Computed values

Formula & Space group & Functional & Calculated band gap [eV] \\
\hline
SnCa & Cmcm, orthorhombic & r2SCAN+rVV10 & 0.00 \\
Mg2SnO4 & R3m & DFT-HSE06 & 2.74 \\